DFT results

Formula; Symmetry; Theory; Result
Hf3Zr3FeAl2; P-62m; r2SCAN + spin-orbit coupling; "magnetocrystalline anisotropy energy per unit volume 0.68 MJ/m³; MAE 0.76 meV per magnetic atom"
C₁₄H₁₂CuN₆O₂S₂; No. 2; r2SCAN+rVV10; valence-band hole effective mass at an angle of 2° to c 13 m_e
Hf₃NbGa₂; No. 65; r2SCAN; D(EF) 0.69 per eV per atom
MgPdPt₂O₆; No. 65; r2SCAN shifted to the HSE06 gap; "calculated absorption onset relative to the band gap 0.27 eV; photon energy at which the direct absorption coefficient reaches 10 μm⁻¹ 2.73 eV; direct absorption coefficient at 589 nm 0.00 per μm; η_max of an ideal 0.5 μm thick solar cell (direct transitions only) 12.3 %"
Ni6GaAl5; Cmmm; r2SCAN; D(EF) 0.39 per eV per atom
AuAsOS; No. 4; r2SCAN shifted to the HSE06 gap; "refractive index along the b axis at 589 nm 2.38; RI at 589 nm (40° from the c axis) 2.57; index of refraction at 589 nm along a principal axis tilted 32° from a 2.60"
Heusler Ru₂TaAl; -; r2SCAN; "stiffness coefficient c11 472 GPa; stiffness coefficient c12 156 GPa; stiffness coefficient c44 145 GPa"
Cs₂AgCuCl₄; No. 70; HSE06; calculated bandgap energy 3.65 eV